At the HSE level, MgCs2GeTe4 in Fddd shows a calculated E_gap of 1.66 eV. At the HSE level, NdAsSe in Imm2 (remark: 4f levels left out) shows a calculated E_gap of 0.41 eV.